Simulation summary

compound & functional & result \\
\hline
elementary step RuHCl(CO)3(ads) + H(ads) → RuCl(CO)3(ads) + H2(ads) on the Al-terminated (100) surface of RuAl & rev-vdW-DF2 & transition-state Ru–H bond length for the bond being broken 2.19 Å; forming H–H bond length in the transition state 1.07 Å; magnitude of the TS imaginary frequency with the slab atoms held fixed 1113 cm^-1; net Bader charge on the adsorbate in the activated complex -2.95 e; ZPE difference between transition state and initial state -0.10 eV \\
the reaction RuH(PF2)(PF3)2* → Ru(PF2)(PF3)2* + H* on Ru(0001) & rev-vdW-DF2 & transition-state Ru–H bond length for the bond being broken 2.98 Å; magnitude of the TS imaginary frequency with the slab atoms held fixed 393 cm^-1; net Bader charge on the adsorbate in the activated complex -0.46 e; ZPE difference between transition state and initial state -0.05 eV \\
dissociation of adsorbed RuH2 into adsorbed RuH and adsorbed H on the Ru/Si-terminated (110) surface of CsCl-type RuSi & rev-vdW-DF2 & transition-state Ru–H bond length for the bond being broken 2.45 Å; magnitude of the TS imaginary frequency with the slab atoms held fixed 146 cm^-1; net Bader charge on the adsorbate in the activated complex -0.91 e; ZPE difference between transition state and initial state -0.05 eV \\